First-principles data

Calculations on Mn2SeSO8 (Amm2) with PBEsol0 (remark: doubtful: it includes the strain energy of another functional's geometry) yield an energy of mixing ΔE_mix (reference states: MnSO₄ and MnSeO₄, both in space group Cmcm) of 5.664 meV/atom.